With PBE, we obtain for a neutral Se vacancy in As2Li2Mg3Se (P4/mmm, no. 123) (periodic cell with 32 atoms) a density of states N(E) averaged over approximately EF ± 0.4 eV of 0.214 states/eV per atom.
Calculations on AlB2P3(110) surface (Cmc2_1, no. 36) (15.5 Å thin film) with PBE0@PBE yield an EA of 3.48 eV.
With LDA, we obtain for Co3NiSi8 (Cmmm, no. 65) a density of states N(E) averaged over approximately EF ± 0.4 eV of 0.261 states/eV per atom.
With rigid-ion Morse (force field), we obtain for the (10-10) surface of wurtzite MgO (P63mc) (5.7 Å film) a specific surface energy of 1.21 J m⁻². In experiments on MgO (Fm-3m), the mean surface energy is 1 J/m² (298 K, in vacuum or inert gas).
With PBEsol, we obtain for the (11-20) surface of SnSi3C4 (P3m1) (6.4 Å film) a mean nearest-neighbour distance of 1.847 Å, a height difference between the highest and lowest nuclei in the film of 5.612 Å and a shortest interatomic contact of 1.756 Å.
With LDA, we obtain for Hf2Ta3 (C2/m) a density of states N(E) averaged over approximately EF ± 0.2 eV of 1.318 states/eV per atom.
With r2SCAN, we obtain for an O dopant on a N site in willemite-II N4Si3 (I-43d, no. 220) (1 in every 16 substituted) (remark: doubtful) a net spin magnetization integrated over the cell of 0.343 Bohr magnetons and a largest atomic spin magnetic moment of 0.020 Bohr magnetons.
Calculations on MoSi6W2(001) surface (C222, no. 21) (19.8 Å thin film) with optB88-vdW (remark: doubtful: it includes the strain energy of another functional's geometry) yield a specific surface energy of 2.07 J m⁻².
Calculations on the (11-20) surface of KCrS2 (R-3m) (5.4 Å film) with PBE yield a specific surface energy of 0.61 J m⁻².
Calculations on IrSbTe(100) surface (Pca2_1, no. 29) (16.0 Å thin film) with PBEsol yield a specific surface energy of 1.19 J m⁻².
Calculations on Hf substituting for Ti (6-fold site) in BaSrTi2O6 (P4mm) (1 in 6) with AM05 (remark: doubtful: it includes the strain energy of another functional's geometry) yield a ΔE_sub of -0.84 eV.
Calculations on a two-dimensional structure of HfSeTe with r2SCAN (remark: doubtful) yield an electron work function of 4.74 eV.
Calculations on a two-dimensional structure of MoSSe with HSE06 (remark: doubtful) yield an EA of 3.64 eV.
Calculations on a (010) slab of SiTi (~8 Å thick, outermost Ti replaced by Ta) with PBEsol yield an electron work function of 3.99 eV.
With PBE, we obtain for HfN2Zr(110) surface (P4/mmm, no. 123) (11.4 Å thin film) an electron work function of 2.30 eV.
Calculations on ferroelectric orthorhombic O2Zr(100) surface (5.3 Å thin film) with PBE yield a VBM depth below vacuum of 7.16 eV.
Calculations on a (110) slab of AuInSn2 (slab thickness of about 7 Å, indexed in the ordered cell, In atoms nearest the surface replaced with Cu) with PBEsol yield a calculated band gap of 0.00 eV.
Calculations on a neutral P vacancy in Ga2Al2N3P (P3m1) (32-atom cell, from the pure elements) with MACE-MPA-0 (machine-learned potential) yield a formation enthalpy of 0.19 eV.
Calculations on the (11-20) surface of CoNi2Si6 (P-3m1) (7.6 Å film) with LDA (remark: doubtful) yield a density of states N(E) averaged over approximately EF ± 0.2 eV of 0.259 states/eV per atom.
With PBEsol, we obtain for B2CrFe4Si (I4/mcm, no. 140) a D_calc of 7.066 g/cm³, a mean nearest-neighbour distance of 2.093 Å, a cell parameter a of 5.516 Å, a cell parameter along the c axis of 10.04 Å and a mean interatomic distance between chromium and its 4 nearest neighbouring atoms of 2.196 Å.
With PBE, we obtain for a neutral Mn vacancy in B2 HgMn (supercell size: 32 atoms, chemical potential limit: Mn-rich) a formation enthalpy of -0.32 eV.
Calculations on a neutral Se vacancy (site 1 of 2) in Pb5S4Se2Sn (P2/m, no. 10) (24-atom simulation cell, with respect to the elemental phases) with PET-MAD-S 1.6 (machine-learned potential) yield a formation enthalpy of 2.60 eV.
With PET-OMAD-S (machine-learned potential), we obtain for In3P2Sb (P3m1, no. 156) a formation enthalpy of -0.11 eV per atom.
Calculations on PtS4Sn (C2/m, no. 12) with PET-OMat-S+D3(BJ) (machine-learned potential) yield a Hill shear modulus of 27.66 GPa, a Hill Young's modulus EH of 68.55 GPa and a VRH Poisson's ratio of 0.239.